DFT results

Compound & Symmetry & Method & Result \\
\hline
BaH2Cl4 & Fddd & r2SCAN + SOC & energy separation of the spin-split valence bands 0.00 meV; VB spin-splitting coefficient α 0.00 eV Å; spin-splitting energy ΔE (CB) 0.00 meV; coefficient α of the linear-in-k spin splitting in the conduction band 0.00 eV Å \\
K$_2$Ta$_4$O$_{11}$ & No. 167 & r2SCAN + SOC & energy separation of the spin-split valence bands 0.00 meV; VB spin-splitting coefficient α 0.00 eV Å; spin-splitting energy ΔE (CB) 0.00 meV; coefficient α of the linear-in-k spin splitting in the conduction band 0.00 eV Å \\
LaAlSe$_2$ & No. 6 & r2SCAN + SOC & energy separation of the spin-split valence bands 44 meV; spin-splitting energy ΔE (CB) 10 meV \\
RbBe$_2$P$_3$O$_{10}$ & No. 15 & r2SCAN + SOC & energy separation of the spin-split valence bands 0.00 meV; VB spin-splitting coefficient α 0.00 eV Å; spin-splitting energy ΔE (CB) 0.00 meV; coefficient α of the linear-in-k spin splitting in the conduction band 0.00 eV Å \\
K$_2$Na$_3$GaBr$_6$ & No. 12 & r2SCAN + SOC & energy separation of the spin-split valence bands 0.00 meV; VB spin-splitting coefficient α 0.00 eV Å; spin-splitting energy ΔE (CB) 0.00 meV; coefficient α of the linear-in-k spin splitting in the conduction band 0.00 eV Å \\
C$_{14}$H$_{22}$N$_8$O$_{12}$ & No. 2 & r2SCAN + SOC & energy separation of the spin-split valence bands 0.00 meV; VB spin-splitting coefficient α 0.00 eV Å; spin-splitting energy ΔE (CB) 0.00 meV; coefficient α of the linear-in-k spin splitting in the conduction band 0.00 eV Å \\
La$_3$ScAl$_2$O$_9$ & No. 164 & r2SCAN + SOC & energy separation of the spin-split valence bands 0.00 meV; VB spin-splitting coefficient α 0.00 eV Å; spin-splitting energy ΔE (CB) 0.00 meV; coefficient α of the linear-in-k spin splitting in the conduction band 0.00 eV Å \\
Cs$_3$Rb$_3$Te$_2$Se$_4$ & No. 189 & r2SCAN + SOC & energy separation of the spin-split valence bands 0.00 meV; spin-splitting energy ΔE (CB) 0.00 meV \\
K$_7$(P$_6$O$_{18}$)(NO$_3$)·H$_2$O & No. 1 & r2SCAN + SOC & energy separation of the spin-split valence bands 0.00 meV; spin-splitting energy ΔE (CB) 0.00 meV \\
PbGe(PO$_4$)$_2$ & No. 15 & r2SCAN + SOC & energy separation of the spin-split valence bands 0.00 meV; VB spin-splitting coefficient α 0.00 eV Å; spin-splitting energy ΔE (CB) 0.00 meV; coefficient α of the linear-in-k spin splitting in the conduction band 0.00 eV Å \\
Sr$_6$CaHf(BO$_3$)$_6$ & No. 148 & r2SCAN + SOC & energy separation of the spin-split valence bands 0.00 meV; VB spin-splitting coefficient α 0.00 eV Å; split-off gap in the conduction band 0.16 eV; spin-splitting energy ΔE (CB) 0.00 meV; coefficient α of the linear-in-k spin splitting in the conduction band 0.00 eV Å \\
zinc sulfide & No. 186 & r2SCAN + SOC & energy separation of the spin-split valence bands 0.00 meV; spin-splitting energy ΔE (CB) 0.00 meV \\